DFT results

Q: What does r²SCAN+rVV10 give for Nd2(XeF2)5(AsF6)6 (space group C2/m)?
A: The electron density-of-states effective mass is 6.2 mₑ, the effective density of states for electrons at T = 300 K is 3.9e+20 per cm³, the energy separation to the next conduction band is 0.21 eV, the effective mass of holes is 26 mₑ, the valence band DOS mass is 9.4 mₑ and the VB effective density of states at 300 K is 7.2e+20 per cm³.

Task: estimate the r²SCAN+rVV10 result for Cs3Rb2Cl3F2 (space group I4/mmm).
Answer: electron density-of-states effective mass 0.47 mₑ, effective density of states for electrons at T = 300 K 8.1e+18 per cm³, energy separation to the next conduction band 0.44 eV, effective mass of holes 3.9 mₑ, valence band DOS mass 17 mₑ and VB effective density of states at 300 K 1.8e+21 per cm³

Q: What does r²SCAN give for CaPdF6 (space group P-31c)?
A: The electron density-of-states effective mass is 15 mₑ, the effective density of states for electrons at T = 300 K is 1.4e+21 per cm³, the energy separation to the next conduction band is 0.00 eV, the effective mass of holes is 6.0 mₑ, the valence band DOS mass is 14 mₑ and the VB effective density of states at 300 K is 1.3e+21 per cm³.

Task: estimate the r²SCAN result for AgInGeS4 (space group I-4).
Answer: electron density-of-states effective mass 0.25 mₑ, effective density of states for electrons at T = 300 K 3.2e+18 per cm³, energy separation to the next conduction band 1.29 eV, effective mass of holes 1.9 mₑ, valence band DOS mass 5.1 mₑ and VB effective density of states at 300 K 2.9e+20 per cm³

Task: estimate the r²SCAN result for Ba(IO3)2·H2O (space group C2/c).
Answer: electron density-of-states effective mass 2.1 mₑ, effective density of states for electrons at T = 300 K 7.6e+19 per cm³, energy separation to the next conduction band 0.28 eV, effective mass of holes 5.5 mₑ, valence band DOS mass 9.5 mₑ and VB effective density of states at 300 K 7.4e+20 per cm³

Task: estimate the r²SCAN+rVV10 result for KTlAg2Cl6 (space group R3).
Answer: electron density-of-states effective mass 0.69 mₑ, effective density of states for electrons at T = 300 K 1.5e+19 per cm³, energy separation to the next conduction band 2.56 eV, effective mass of holes 2.0 mₑ, valence band DOS mass 7.5 mₑ and VB effective density of states at 300 K 5.2e+20 per cm³

Task: estimate the r²SCAN+U result for CoGa2GeO6 (space group C2/c).
Answer: electron density-of-states effective mass 0.29 mₑ, effective density of states for electrons at T = 300 K 4e+18 per cm³, spacing of the two lowest conduction bands in the spin channel of the CBM 1.44 eV, effective mass of holes 24 mₑ, valence band DOS mass 13 mₑ and VB effective density of states at 300 K 1.2e+21 per cm³

Task: estimate the r²SCAN+U result for FeNbO4 (space group I-4m2).
Answer: electron density-of-states effective mass 1.6 mₑ, effective density of states for electrons at T = 300 K 5.1e+19 per cm³, spacing of the two lowest conduction bands in the spin channel of the CBM 0.96 eV, effective mass of holes 2.2 mₑ, valence band DOS mass 2.6 mₑ and VB effective density of states at 300 K 1e+20 per cm³